Simulation summary

compound, system, method, remark, work function of the uncoated surface [eV]
bare Cu(111), "ordered monolayer of the amine C6H7N (R-NH2 → RNH2*, R = phenyl), 4.55 molecules per nm², 2 per cell", rev-vdW-DF2, not checked against measurements, 5.06
clean Ta(110), "ordered monolayer of the phosphonic acid C8H19O3P (R-PO(OH)2 → RPO3H* + ½ H2, R = octyl), coverage 3.72 molecules nm⁻², 2 per surface cell", optB88-vdW on rev-vdW-DF2 geometries, not checked against measurements; noisy by about 0.05 eV, 4.98
clean Mo(110), "ordered monolayer of the thiol C10H5F17S (R-SH → RS* + ½ H2, R = 1H,1H,2H,2H-perfluorodecyl), coverage 2.38 molecules nm⁻², 1 per surface cell", optB88-vdW on rev-vdW-DF2 geometries, not checked against measurements; noisy by about 0.05 eV, 4.85
clean Ag(111), "ordered monolayer of the thiol C10H5F17S (R-SH → RS* + ½ H2, R = 1H,1H,2H,2H-perfluorodecyl), coverage 2.32 molecules nm⁻², 1 per surface cell", BEEF-vdW on rev-vdW-DF2 geometries, not checked against measurements, 4.63
clean Co(0001), "ordered monolayer of the phosphonic acid C11H25O3P (R-PO(OH)2 → RPO3H* + ½ H2, R = undecyl), coverage 4.76 molecules nm⁻², 1 per surface cell", optB88-vdW on rev-vdW-DF2 geometries, not checked against measurements; noisy by about 0.05 eV, 5.24
clean Au(111), "ordered monolayer of the phosphonic acid C12H27O3P (R-PO(OH)2 → RPO3H* + ½ H2, R = dodecyl), coverage 3.43 molecules nm⁻², 1 per surface cell", optB88-vdW on rev-vdW-DF2 geometries, not checked against measurements; noisy by about 0.05 eV; without the herringbone reconstruction, 5.47
clean W(110), "ordered monolayer of the carboxylic acid C11H5F17O2 (R-COOH → RCOO* + ½ H2, R = 1H,1H,2H,2H-perfluorodecyl), coverage 3.54 molecules nm⁻², 1 per surface cell", r2SCAN+rVV10 on rev-vdW-DF2 geometries, not checked against measurements, 5.02